Calculated properties

Formula; Space group; Case; Functional; Remark; Result
amorphous Al2O3 on an amorphous InGaZnO4 substrate; -; "O atom (bonded to 3 Al at 1.80 to 1.98 Å; 4.7 Å from the defect's centre; 1.2 Å into the amorphous Al2O3 from the interface) at an O vacancy (charge +2; 2.0 Å into the amorphous Al2O3 from the interface) in a stack"; r2SCAN ΔSCF on HSE06 geometries; "atoms' shifts narrowly missed their lab check; one small model of the interface; includes a wider rearrangement of the stack; not converged with the cell's size"; oxygen 1s binding energy minus its average over the interior of the amorphous Al2O3 lacking the defect 0.72 eV
amorphous Ga2O3; -; "Ga atom (bonded to 4 O; 3.95 Å from the defect) at an O vacancy (charge 0; the missing O was bonded to 2 Ga; nearest metals Ga at 1.4 Å, Ga at 1.6 Å, Ga at 2.7 Å, Ga at 3.6 Å and Ga at 3.6 Å)"; LAK on r2SCAN geometries; "such values missed their lab check; a learned potential made the glass"; ⁷¹Ga C_Q -16.6 MHz
γ-InSe; R3m; interstitial Cr; r2SCAN+rVV10 with HSE06 band edges; "a lower state may be missing; less sure for a partly filled d or f shell; a charge may not be stable"; "charge-state transition level (1+/2+) referenced to the VBM 0.23 eV; charge-state transition level (1+/2+) under the CBM 0.93 eV"
elementary step CH3N(CH3)CH2CHN(CH3)CH3* → CH3N(CH3)CHCH2* + N(CH3)2* over (Ni,Si)-terminated NiSi(010) indexed with b < a < c; -; -; harmonic transition-state theory on optB88-vdW//rev-vdW-DF2; the same calculation in rev-vdW-DF2 missed its lab check on barriers; "log₁₀ of the forward rate constant kf (s⁻¹) at 200 °C 1.8; log₁₀ of the forward rate constant kf (s⁻¹) at 300 °C 4.0; log₁₀ of the forward rate constant kf (s⁻¹) at 400 °C 5.6; 300 °C reverse rate constant per site at unit coverages, log10(k/s⁻¹) -4.9"
amorphous indium-gallium oxide (1:2 In:Ga); -; "Ga atom (bonded to 4 O; 2.50 Å from the defect) at interstitial H (charge -1; as a hydroxyl; nearest metals Ga at 2.4 Å, Ga at 2.4 Å, Ga at 2.5 Å, In at 2.6 Å and Ga at 3.1 Å)"; LAK on r2SCAN geometries; "such values missed their lab check; a learned potential made the glass; metals trap two of the electrons, and in HSE06 such forms are almost never as stable as charge +1; includes a lasting rearrangement of the glass"; ⁷¹Ga C_Q 14.0 MHz
bare Mo(110); -; "surface Mo atom (bonded to H and 10 Mo; 0.1 Å above the adsorbate-free surface's top heavy atom) beside intact adsorbed (3-aminopropyl)triethoxysilane, coverage 0.65 per nm²"; RPBE ΔSCF on r2SCAN+rVV10 geometries; its lab check passed, but had no case like this; "Mo 3d5/2 core-level binding energy relative to EF (calibrated against one experimental peak) 227.67 eV; Mo 3d5/2 binding energy shift relative to the substrate peak -0.22 eV"
AB-type thermal ALD of Ir on the Ir(111) surface (A = Ir(hfac)(CO)2, B = HCOOH); -; doses: 10 Pa for 2 s then 100 Pa for 10 s, with 5 s purges, hfac: hexafluoroacetylacetonate; a mean-field microkinetic model on r2SCAN+rVV10//rev-vdW-DF2 (worse than guessing on published processes); "this model missed its lab check; the model has no sink for the precursor's carbon, so any that stays limits growth; no growth of Ir, with solid C favoured; that may be false, as this functional puts deposition too far uphill; not yet steady"; net GPC (Ir, 200 °C) 0.049 atoms/nm²
Si-terminated tetragonal MoSi2(112) with subsurface interstitial F; -; F coverage 9.7 atoms/nm² (8 per cell), most weakly bound atom at its most stable site 2.15–4.3 Å below the surface, the rest staying adsorbed; rev-vdW-DF2; a whole plane shifted sideways, so it may depend on the slab's size; "largest F-induced displacement of a host atom (all F atoms in the cell combined) 1.42 Å; substrate distortion energy E_dist per cell from all fluorine atoms combined 5.87 eV"
bare monoclinic HfO2(001); -; "surface Hf atom (bonded to 4 O, and to C and F of the adsorbate; 0.8 Å below the adsorbate-free surface's top heavy atom) beside intact adsorbed hexafluorobutadiene, coverage 0.95 per nm²"; r2SCAN ΔSCF on r2SCAN+rVV10 geometries; "its lab check passed, but had no case like this; the surface is metastable, as it has a lower form; its calibration, in a metal, may not carry over; at best metastable, as a reacted form is lower; a bond of the surface opens; less sure for a transition metal in a compound"; Hf 4f7/2 binding energy (referenced to the vacuum level of the adsorbate-free surface, calibrated to one measured line) 21.99 eV
an adatom of Pt on free-standing monolayer PdSe2 (pentagonal); -; -; r2SCAN+rVV10; "the same atoms are lower as another defect; depends on the cell's size; not checked against measurements"; neutral defect formation energy referenced to fcc Pt 1.94 eV
aqueous Al-N scission with H3PO4 as the etching species (Al(OH)2(H2O)-NH2 cluster for AlN); -; 3 additional explicit water molecules, 1 M etchant, pathway in which the metal first binds the incoming group; LC-ωPBE-D3(BJ)/SMD//B3LYP-D4; "this method missed its lab check; includes the metal's uptake of water; the metal may hold too few waters"; "complexation free energy at 25 °C (reactant complex minus separated reactants) -13.9 kJ mol⁻¹; ΔG_TS1 relative to the sum of the isolated reactants (Al–O bond making, T = 25 °C) 14.8 kJ mol⁻¹; ΔG(INT) relative to isolated reactants (bond unbroken, new metal-bound group other than H₂O, T = 25 °C) -42.1 kJ mol⁻¹; Gibbs free energy of TS2 (Al–N bond cleavage with H transfer) relative to the separated reactants at 25 °C 2.6 kJ mol⁻¹; ΔG of the product complex vs. separated reactants (25 °C) -43.2 kJ mol⁻¹"
amorphous In-Ga-Zn-O (In:Ga:Zn = 1:2:1); -; "Zn atom (bonded to 4 O; 3.09 Å from the defect) at an O vacancy (charge 0; the missing O was bonded to 1 In and 2 Ga; nearest metals Ga at 1.6 Å, Ga at 1.6 Å, In at 2.9 Å, Ga at 3.1 Å and Zn at 3.1 Å)"; r2SCAN; "such values missed their lab check; a learned potential made the glass"; "⁶⁷Zn quadrupole coupling constant (C_Q) -29.0 MHz; electric field gradient asymmetry parameter 0.66"
gas-phase dissociative ionization e⁻ + Nb(O)H(OiPr)2 → NbO(OiPr)2 + H⁺ + 2 e⁻; -; -; PBE0-D3(BJ)//ωB97X-D3(BJ); not checked against measurements; 0 K thermochemical limit for the reaction 16.68 eV
CuAl2; I4/mcm; C16 structure, in tension along [110], other stresses relaxed; r2SCAN; past the first instability in r2SCAN; "lowest vibrational frequency of a small supercell strained 5% in tension (rigid translations removed, imaginary shown as negative) 1.96 THz; lowest vibrational frequency of a small supercell strained 10% in tension (rigid translations removed, imaginary shown as negative) 1.07 THz"
hydroxylated anatase TiO2(001) with 4.7 terminal OH/nm²; -; reaction O-H* + TiCp2Me2 → O-Ti(C5H5)2Me* + CH4 (first ligand exchange), periodic surface cell, 1.28 nm²; transition-state theory on r2SCAN+rVV10; this method missed its lab check on barriers; "log₁₀ of the first-order rate constant for reaction from the adsorbed state, in s⁻¹, at 100 °C 10.5; log₁₀ of the first-order rate constant for reaction from the adsorbed state, in s⁻¹, at 200 °C 10.9; log₁₀ of the first-order rate constant for reaction from the adsorbed state, in s⁻¹, at 300 °C 11.2; log₁₀ of the first-order rate constant for reaction from the adsorbed state, in s⁻¹, at 400 °C 11.3"
nitrogen vacancy near the Al2O3/Al0.25Ga0.75N(0001) interface; -; 0.9 Å deep in Al0.25Ga0.75N from interface 2, the N-polar (000-1) face of Al0.25Ga0.75N in contact with Al2O3, coordinated by 1 Al and 3 Ga; HSE06; "one site in one model; a metastable level; the defect moves or rebonds away from this site; includes a wider rearrangement of the stack; not converged with the cell's size; this method missed its lab check; includes rebonding"; "vertical charge transition level above the Al0.25Ga0.75N VBM (charge +2 → +3) 0.00 eV; Franck-Condon shift in the final state of the +2 → +3 charge transition 1.50 eV; ΔQ between the relaxed geometries of charge states +3 and +2 19.5 amu^½ Å"
4H-SiC (space group P6₃mc) in which V replaces 2.78% of the C atoms (1.3×10²¹ cm⁻³); -; periodic array of neutral dopants, hexagonal site beside 4 Si, at the undoped r2SCAN lattice, site symmetry m, no SOC; HSE06 on r2SCAN geometries; "not checked against measurements; another form is close in energy, and other methods may prefer it"; "calculated mean energy of the second-lowest minority-spin V d level in the gap (above the valence band edge) 1.84 eV; calculated bottom of the second-lowest minority-spin V d level in the gap (above the valence band edge) 1.72 eV; calculated top of the second-lowest minority-spin V d level in the gap (above the valence band edge) 1.89 eV; filling of the second-lowest minority-spin V d level in the gap 100 %; share on V of the second-lowest minority-spin V d level in the gap 59 %"
surface dissociation step SiH3I* + * → SiH2I* + H* on Co/Si-terminated CoSi2(110); -; -; optB88-vdW//rev-vdW-DF2; not checked against measurements; reaction energy relative to isolated adsorbed species, without coadsorbate interactions -0.12 eV
hydroxylated wurtzite ZnO(0001), with 5.6 bridging OH per nm²; -; ordered monolayer of the silanetriol C12H28O3Si (O-H* + R-Si(OH)3 → O-Si(OH)2R* + H2O, R = dodecyl), Γ = 3.7 molecules nm⁻², 2/cell; BEEF-vdW on rev-vdW-DF2 geometries; "this kind of calculation missed its lab check; the polar slab has an unscreened field; such changes were mostly too negative; the silanes aren't cross-linked; protons moved, so the layer isn't quite the equation's product; includes a rearrangement of the surface"; ΔΦ (vacuum level shift, no band bending) 1.75 eV
gas-phase protolysis WHCp2I + HI → WCp2I2 + H2; -; -; PW6B95-D3(BJ)//ωB97X-D3(BJ); the same calculation in ωB97M-V missed its lab check on activation energies; ΔH‡(298 K) relative to separated reactants on the singlet surface 97.2 kJ mol⁻¹
hydroxylated (101) face of α-cristobalite SiO2 with 4.9 OH nm⁻² present as single silanols; -; band of the torsion of OH bonded to Si (one mode per cell) at the reacting site after the step Zn-O-H* + Hf(NMe2)4 → Zn-O-Hf(NMe2)3* + HNMe2 (earlier: ZnMe2 binds at O-H and loses Me as CH4, then H2O replaces the grafted group's Me with OH, releasing CH4), supercell cross-section 1.6 nm²; r2SCAN+rVV10; "such values missed their lab check in r2SCAN+rVV10; the product may have lower forms"; "harmonic wavenumber 944 cm⁻¹; harmonic band position after H → D exchange 681 cm⁻¹"
individual Pt atom on the (111) surface of Rh; -; -; r2SCAN+rVV10; "this method missed its lab check on metal adatoms; the slab's magnetism may be an artefact"; Eb of the adatom relative to the free atom (negative = bound) -4.956 eV
isolated C atom on suspended pristine monolayer h-BN; -; at the landing position; rev-vdW-DF2 on r2SCAN+rVV10 geometries; -; total spin moment Ms 2 Bohr magnetons
zincblende AlP; -; substitutional Ru on the Al site, defects of charge +1 at 1 × 10²⁰ cm⁻³, no scattering by free electrons or holes; r2SCAN + T-matrix and Boltzmann transport; this method missed its lab check on dopants that give free carriers; lattice thermal conductivity κL at 300 K in the mass-only approximation for defect scattering 50.7 W/(m K)